{"formula": "La3Rh4Ge4", "sg": "Immm", "case": "r²SCAN geometry, a < b < c setting", "xc": "PBEsol + Boltzmann transport with a constant mean free path", "remark": "the same calculation in r2SCAN missed its lab check; so anisotropic that a polycrystal's value can lie far from the mean", "ordinary Hall effect (OHE) coefficient in a weak a-axis magnetic field at 295 K (negative for electrons) [×10⁻¹⁰ m³/C]": 8.00, "ordinary RH at 295 K (H ∥ b, low-field limit, negative if electron-like) [×10⁻¹⁰ m³/C]": -0.790, "normal Hall coefficient at 295 K in a weak magnetic field parallel to c (negative for n-type conduction) [×10⁻¹⁰ m³/C]": -3.63, "direction-averaged ordinary low-field Hall coefficient RH at 295 K (negative for electrons) [×10⁻¹⁰ m³/C]": 1.19}